LaTlSSe (space group P-6m2) by r²SCAN → reciprocal of the direction-averaged inverse hole effective mass 0.428 m_e
ScAlN2 (space group R-3m) by optB88-vdW → reciprocal of the direction-averaged inverse hole effective mass 0.458 m_e
aluminum orthoniobate (space group F-43m) by LDA+U (remark: doubtful) → reciprocal of the direction-averaged inverse hole effective mass 2.279 m_e
Fr2LuAgI6 (space group Fm-3m) by OFR2 → reciprocal of the direction-averaged inverse hole effective mass 0.521 m_e
RbCuAg2TeSe (space group Cm) by r²SCAN → reciprocal of the direction-averaged inverse hole effective mass 0.555 m_e, maximum zone-centre vibrational frequency of the computational cell 294.4 cm-1, mixing energy relative to RbCu3TeSe and RbAg3TeSe in the P3m1 structure -5.685 meV per atom
K2Rb2SeTe (space group R3m) by mBEEF (remark: doubtful) → reciprocal of the direction-averaged inverse hole effective mass 3.110 m_e
CdMg4S2Te3 (space group Cm) by WC → reciprocal of the direction-averaged inverse hole effective mass 0.613 m_e
Pb5S4Te (space group R-3m) by r²SCAN (remark: doubtful) → reciprocal of the direction-averaged inverse hole effective mass 0.151 m_e
Be2Zn4S2Te3Se (space group C2) by vdW-DF3-opt1 → reciprocal of the direction-averaged inverse hole effective mass 0.275 m_e
B2PN (space group I-42d) by vdW-DF2 → reciprocal of the direction-averaged inverse hole effective mass 0.928 m_e
Li2MgCdAs2 (space group P-4m2) by MN15-L → reciprocal of the direction-averaged inverse hole effective mass 0.260 m_e
Na4ZnAsP (space group R3m) by SCAN → reciprocal of the direction-averaged inverse hole effective mass 0.809 m_e